Calculated properties

According to r²SCAN, orthorhombic Rh5Ge3 in Pbam has a ΔEf of -0.47 eV/atom. According to r2SCANh, Ca8As2S5 in Cmc21 has a ΔEf of -2.09 eV/atom.